DFT results

Compound	Case	Method	Remark	Share of the named motion in the band [%]
Q³ α-cristobalite SiO2(101) surface (4.9 SiOH nm⁻²)	band of the bend of OH bonded to Hf and Zr (mixed with the Zr-O stretch of OH bonded to Hf and Zr; torsion of OH bonded to Si; the 2nd highest in wavenumber of 3 such; one mode per cell) at the reacting site after the step Zr-O-H* + HfCl4 → Zr-O-HfCl3* + HCl (earlier: ZrCl4 binds at O-H and loses Cl as HCl, then H2O replaces the grafted group's Cl with OH, releasing HCl (three times)), 1.6 nm² cell	r2SCAN+rVV10	the product may have lower forms; less sure, as it couples to atoms that were held	29